{"formula": "low-density a-InGaZnO4 (ρ = 5.24 g/cm³)", "case": "O atom (bonded to 3 In and 1 Ga; 3.31 Å from the defect) at interstitial H (charge +1; as a hydroxyl; nearest metals In at 2.4 Å, In at 2.6 Å, Ga at 2.9 Å, Ga at 3.0 Å and Zn at 3.2 Å)", "xc": "LAK on r²SCAN geometries", "remark": "such values missed their lab check; a learned potential made the glass; the sign means little, as η is near 1", "quadrupole coupling C_Q of ¹⁷O [MHz]": 2.59}